First-principles data

DFT-PBEsol run on LaCu₂F₆ [C2/m], (010) facet, 6.1 Å film finished: work function = 5.24 eV
vdW-DF3-opt1 run on RuSn [Pm-3m], (110) surface, 4.5 Å film finished: work function = 4.81 eV